PBE predicts that Ca3ZnCu2O6 [P2/m] has a length of lattice vector a of 5.040 Å, a b-axis lattice constant of 3.925 Å and a lattice parameter c of 7.489 Å.
PBEsol predicts that Mn substituting for Fe (site 1 of 2) in Fe3CoB4 [Amm2] (1 in 9) has a length of lattice vector a of 5.958 Å, a b-axis lattice constant of 2.835 Å, a lattice parameter c of 7.323 Å, an average nearest-neighbor distance at the 7-coordinate dopant site of 2.137 Å and a volume change per atom of 0.575 %.
PBE gives WMo [Cmmm] a length of lattice vector a of 3.173 Å, a b-axis lattice constant of 4.490 Å and a lattice parameter c of 4.482 Å.
PBEsol predicts that Ga6PAs5 [P3m1] has a length of lattice vector a of 3.962 Å and a lattice parameter c of 19.61 Å.
PBE+D3(BJ) gives Bi2Te2Se [R3m] a length of lattice vector a of 4.309 Å and a lattice parameter c of 29.52 Å.
PBEsol gives YNbO4 (yttrium orthoniobate) [P2_1] a length of lattice vector a of 5.161 Å, a b-axis lattice constant of 5.178 Å and a lattice parameter c of 5.334 Å.
PBE predicts that Cd substituting for In (site 2 of 4) in In4AlAs5 [R3m] (8.33% Cd) has a length of lattice vector a of 4.307 Å, a lattice parameter c of 52.72 Å, an average nearest-neighbor distance at the 4-coordinate dopant site of 2.646 Å and a volume change per atom of -0.381 %.
PBE gives a Ge-on-Si substitution (GeSi) (site 3 of 4) in LaPtInSi2 [Pmm2] (doped with 12.5% germanium) a length of lattice vector a of 4.438 Å, a b-axis lattice constant of 4.494 Å, a lattice parameter c of 10.45 Å, an average nearest-neighbor distance at the 5-coordinate dopant site of 2.685 Å and a volume change per atom of 0.944 %.